With harmonic transition-state theory on RPBE//rev-vdW-DF2, we obtain for the loss of one H atom from adsorbed CH3OH to the Rh(111) surface, leaving CH2OH* and H*, at a chlorine precoverage of 7.0 atoms per nm² (1.01 nm² cell) a 300 °C reverse rate constant per site at unit coverages, log10(k/s⁻¹) of 9.5 and a log10(sr) at 300 °C, with sr the reactive sticking coefficient without blocking by the layer of -17.9.
Calculations on the loss of one F atom from adsorbed SiFN(CH3)2 to the Ni/Si-terminated NiSi(111) surface, leaving SiN(CH3)2* and F* with harmonic transition-state theory on optB88-vdW//rev-vdW-DF2 (remark: the same calculation in rev-vdW-DF2 missed its lab check on barriers) yield a 300 °C reverse rate constant per site at unit coverages, log10(k/s⁻¹) of 4.2.
Calculations on the reaction SiHF3* → SiF3* + H* on Si-terminated C54-TiSi2(111) with harmonic transition-state theory on RPBE//rev-vdW-DF2 (remark: DFT didn't follow the whole path) yield a 300 °C reverse rate constant per site at unit coverages, log10(k/s⁻¹) of 5.3 and a log10 of the reactive sticking coefficient at 300 °C of -9.9.
With harmonic transition-state theory on optB88-vdW//rev-vdW-DF2, we obtain for splitting of chemisorbed CH2NH2 into adsorbed CHNH2 and a hydrogen adatom on Si-terminated TaSi2(10-12) (remark: the same calculation in rev-vdW-DF2 missed its lab check on barriers; the surface itself rearranges) a 300 °C reverse rate constant per site at unit coverages, log10(k/s⁻¹) of 4.6.
Calculations on splitting of chemisorbed COH into adsorbed CO and a hydrogen adatom on Al-terminated Al3Ta(110) with harmonic transition-state theory on RPBE//rev-vdW-DF2 (remark: a lower minimum than the products' lies just after the saddle) yield a 300 °C reverse rate constant per site at unit coverages, log10(k/s⁻¹) of 0.3.
Calculations on the reaction Al(C2H5)(CH3)* → Al(C2H5)* + CH3* on Al-terminated γ-TiAl(110) with harmonic transition-state theory on r2SCAN+rVV10//rev-vdW-DF2 (remark: the same calculation in rev-vdW-DF2 missed its lab check on barriers; no saddle, as the path falls straight to the products; the slab's lower magnetic state isn't used; a reactant or product has no intact minimum) yield a 300 °C reverse rate constant per site at unit coverages, log10(k/s⁻¹) of 11.3.
Calculations on the loss of one I atom from adsorbed AlHI to the Al/Ir-terminated IrAl(110) surface, leaving AlH* and I* with harmonic transition-state theory on r2SCAN+rVV10//rev-vdW-DF2 (remark: the same calculation in rev-vdW-DF2 missed its lab check on barriers; the barrier may be far too high, as the path may not begin at the reactant's lowest pose; DFT didn't follow the whole path; the saddle is mainly another motion than the bond's breaking) yield a 300 °C reverse rate constant per site at unit coverages, log10(k/s⁻¹) of 6.6.
With harmonic transition-state theory on optB88-vdW//rev-vdW-DF2, we obtain for Ru(acac)3* decomposition to Ru(acac)2* and acac* over Ru(10-11) (acac: acetylacetonate) (remark: the same calculation in rev-vdW-DF2 missed its lab check on barriers) a 300 °C reverse rate constant per site at unit coverages, log10(k/s⁻¹) of 3.8 and a log10 of the reactive sticking coefficient at 300 °C of 0.0.
With harmonic transition-state theory on r2SCAN+rVV10//rev-vdW-DF2, we obtain for the reaction MoH2Cp2* + H* → MoH2(Cp)* + CpH* on Mo(110) (remark: the same calculation in rev-vdW-DF2 missed its lab check on barriers; the saddle is only one stage's, and another may be higher; DFT didn't follow the whole path) a 300 °C reverse rate constant per site at unit coverages, log10(k/s⁻¹) of 0.9.
With harmonic transition-state theory on r2SCAN+rVV10//rev-vdW-DF2, we obtain for *CH2C → *CHC + *H on t-WSi2(112) (tetragonal phase, Si-terminated) (remark: the same calculation in rev-vdW-DF2 missed its lab check on barriers) a 300 °C reverse rate constant per site at unit coverages, log10(k/s⁻¹) of 1.1.
With harmonic transition-state theory on RPBE//rev-vdW-DF2, we obtain for the elementary step cyclo[CH2CH2CH2CH2CH2CH2]* → cyclo[CH2CH2CH2CH2CH2CH]* + H* on the Ir(111) surface a 300 °C reverse rate constant per site at unit coverages, log10(k/s⁻¹) of 8.7 and a log10 of the reactive sticking coefficient at 300 °C of -12.8.
With harmonic transition-state theory on r2SCAN+rVV10//rev-vdW-DF2, we obtain for the dissociation of adsorbed WOI4 into adsorbed WOI3 and I on W(110) (remark: the same calculation in rev-vdW-DF2 missed its lab check on barriers; a reactant or product has no intact minimum) a 300 °C reverse rate constant per site at unit coverages, log10(k/s⁻¹) of 2.8.
Calculations on the reaction Ni(CH2CHCH2)(Cp)* → Ni(CH2CHCH2)* + (Cp)* on Al/Ni-terminated NiAl(110) precovered with 12.8 Al per nm² (0.94 nm² cell) with harmonic transition-state theory on optB88-vdW//rev-vdW-DF2 (remark: the same calculation in rev-vdW-DF2 missed its lab check on clean surfaces' barriers; the surface itself rearranges; DFT didn't follow the whole path) yield a 300 °C reverse rate constant per site at unit coverages, log10(k/s⁻¹) of -11.2.
Calculations on the reaction IrCl3* + Si* → IrCl2* + SiCl* on Si-terminated IrSi(011) (axes b < a < c) with harmonic transition-state theory on RPBE//rev-vdW-DF2 (remark: the surface itself rearranges; a lower path, on which other bonds change too, may exist; the path may not begin at the reactant's pose) yield a 300 °C reverse rate constant per site at unit coverages, log10(k/s⁻¹) of 4.0.
Calculations on the reaction Si2H6* + I* → SiH3SiH2* + HI* on Si-terminated hexagonal MoSi2(10-11) with harmonic transition-state theory on RPBE//rev-vdW-DF2 (remark: a bond is so stretched that an adsorbate may be little more than its pieces; the surface itself rearranges) yield a 300 °C reverse rate constant per site at unit coverages, log10(k/s⁻¹) of 5.7.
Calculations on cyclo[CH(SiI2)CHCHCHCH](ads) → cyclo[CH(SiI)CHCHCHCH](ads) + I(ads) over Si-terminated NbSi2 (10-12) with harmonic transition-state theory on r2SCAN+rVV10//rev-vdW-DF2 (remark: the same calculation in rev-vdW-DF2 missed its lab check on barriers) yield a 300 °C reverse rate constant per site at unit coverages, log10(k/s⁻¹) of 8.0.
With harmonic transition-state theory on rev-vdW-DF2, we obtain for the loss of one Cl atom from adsorbed SiClI2 to the Co/Si-terminated CoSi2(110) surface, leaving SiI2* and Cl* (remark: this method missed its lab check on barriers; an adsorbate has partly split) a 300 °C reverse rate constant per site at unit coverages, log10(k/s⁻¹) of 9.3.
Calculations on the reaction C2H6* → 2 CH3* on Co/Si-terminated CoSi(100) with harmonic transition-state theory on RPBE//rev-vdW-DF2 yield a 300 °C reverse rate constant per site at unit coverages, log10(k/s⁻¹) of -6.0 and a log10 of the reactive sticking coefficient at 300 °C of -24.7.
Calculations on the reaction cyclo[C(CH2CH3)(Si)CHCHCHCH]* → (EtCp)* + Si* on Ni-terminated δ-Ni2Si(100) (axes b < a < c) with harmonic transition-state theory on r2SCAN+rVV10//rev-vdW-DF2 (remark: the same calculation in rev-vdW-DF2 missed its lab check on barriers; the surface itself rearranges) yield a 300 °C reverse rate constant per site at unit coverages, log10(k/s⁻¹) of 7.5.
With harmonic transition-state theory on r2SCAN+rVV10//rev-vdW-DF2, we obtain for the reaction Al(C2H5)2I* → Al(C2H5)I* + C2H5* on Al/Sc-terminated Al3Sc(111) (remark: the same calculation in rev-vdW-DF2 missed its lab check on barriers) a 300 °C reverse rate constant per site at unit coverages, log10(k/s⁻¹) of 6.7 and a log10 of the reactive sticking coefficient at 300 °C of 0.0.
With harmonic transition-state theory on rev-vdW-DF2, we obtain for splitting of Co(PF2)(PF3)2* into Co(PF3)2* + PF2* on the mixed aluminum/cobalt-terminated CoAl(110) surface (remark: this method missed its lab check on barriers; no saddle, as the path falls straight to the products) a 300 °C reverse rate constant per site at unit coverages, log10(k/s⁻¹) of 7.7.
Calculations on the reaction TiI* + H* → Ti* + HI* on Al-terminated Al3Ti(110) with harmonic transition-state theory on rev-vdW-DF2 (remark: this method missed its lab check on barriers) yield a 300 °C reverse rate constant per site at unit coverages, log10(k/s⁻¹) of 12.3.